crystal, space group, system, theory, result
CdTlO₂, P4/mmm, -, r²SCAN, reflectance contrast between polarisations at 633 nm 43 points; redness minus yellowness (a* − b*) 22
schafarzikite-type MgSb₂O₄, -, -, r²SCAN, modulus of elasticity in shear 24 GPa; Young's modulus (Y) 64 GPa
InZnNS, R3m, "temperature: 300, grain: 20", r2SCAN+rVV10, "lattice thermal conductivity along the c axis at 300 K (BTE, r2SCAN) 17.53 W/mK"
BeRh₄Si₂, Pnma, -, r²SCAN, D_calc 8.83 g/cc; E_compound − E_competing phases 63 meV/atom; E_coh 5.80 eV/atom; density of states at the Fermi level 0.31 per eV per atom